Al on Ni's site in amorphous Zr61Ni39 (mean over sites) was studied in r2SCAN (remark: not checked against measurements; a learned potential made the glass; only 2 sites gave a value; sites were chosen for an easy hop of the host's atom), where its ΔE‡ for the hop into a neighboring Ni vacancy equals 0.16 eV.